compound & space group & system & theory & mean density of states in a window of roughly ±0.2 eV centred on EF [states/eV per atom] \\
\hline
Y2IrGa3 & P63/mmc & (10-10) face, t_film = 14.1 Å & HSE & 0.360 \\